Ta3N5 with an amorphous structure, reaction Ta-N + NH3 → Ta-NH2 + H-N of one molecule with one Ta-N bond, for the bond with the lowest-energy transition state found
functional: r²SCAN on r²SCAN+rVV10 geometries
remark: barely checked against measurements; a learned potential made the glass; probably about 0.2 eV too low, to judge by coupled cluster on molecules; the search is unsure in glasses with a metal; the molecule may have easier ways to react; the attacked bond doesn't fully break; includes the molecule's move from another atom, where it may react more easily
activation energy relative to the molecule's lowest-energy state next to the bond: 0.52 eV

inward diffusion of O at the N-terminated ε-TaN(10-11) surface, the most weakly bound atom of an adsorbed layer of 9.5 O atoms/nm² (8 per cell), with the others left on the surface, from its most stable site up to 2.15 Å deep to that 2.15 to 4.3 Å deep
functional: r²SCAN+rVV10 + harmonic transition-state theory on rescaled rev-vdW-DF2 geometries and vibrations
remark: not checked against measurements; the layer reconstructs the surface, and other reconstructions may be lower; a whole plane shifted sideways, so it may depend on the slab's size; the saddle leads to a state with a displaced host atom
base-10 logarithm of the rate constant in s⁻¹ at 200 °C: -13.7
base-10 logarithm of the rate constant in s⁻¹ at 300 °C: -9.0
base-10 logarithm of the rate constant in s⁻¹ at 400 °C: -5.8

amorphous In-Ga-Zn-O (In:Ga:Zn = 10:1:1), Zn atom (bonded to 4 O; 2.75 Å from the defect) at interstitial H (charge -1; as H on metal; nearest metals In at 1.8 Å, Zn at 2.7 Å, In at 2.9 Å, In at 3.3 Å and Ga at 3.3 Å)
functional: LAK on r²SCAN geometries
remark: such values missed their lab check; a learned potential made the glass; the structure isn't a minimum in HSE06; usually not the lowest form at this charge
C_Q (e²qQ/h) of ⁶⁷Zn: 30.7 MHz

α-cristobalite SiO2(101) surface with 4.9 single silanol groups/nm², reaction O-H* + SiMe4 → O-SiMe3* + CH4 (first ligand exchange), simulation box cross-sectional area: 1.63 nm2
functional: HSE06-D3(BJ)//r²SCAN+rVV10
position of the reacted slab's lowest empty electronic state relative to E_vac after release of any product gas: -1.21 eV